First-principles data

* Ge4PdRh3Sr2 (space group P-4m2), neutral H interstitial, supercell of 30 atoms: hybrid DFT (HSE06) density of states within about 0.4 eV of the Fermi energy 0.483 states/eV per atom
* TaNi3 (space group P63/mmc), (10-10) surface, 8.8 Å film: hybrid DFT (HSE06) calculated band gap 0.00 eV
* YSc2N3 (space group P-3m1): WC density of states within about 0.4 eV of the Fermi energy 0.043 states/eV per atom
* AsNaTe2Zr2 (space group R-3m), neutral missing As atom, 24-atom supercell, referenced to the pure elements: hybrid DFT (HSE06) (remark: doubtful: it includes the strain energy of another functional's geometry) formation enthalpy 4.29 eV
* Al4Ir2RhTi (space group R-3m): DFT (PBEsol) (remark: not the ground state) K0 196 GPa
* AlAuTa2 (space group P4/mmm), (110) surface plane, d_slab = 8.1 Å: r2SCAN+rVV10 density of states within about 0.2 eV of the Fermi energy 0.484 states/eV per atom
* MoO2Rb2S2 (space group C2/c), (001) surface plane, d_slab = 8.4 Å: DFT (PBEsol) surface energy 0.13 J/m^2
* C3NTi3V (space group R3m), (11-20) surface plane, d_slab = 7.5 Å: hybrid DFT (HSE06) density of states within about 0.2 eV of the Fermi energy 0.251 states/eV per atom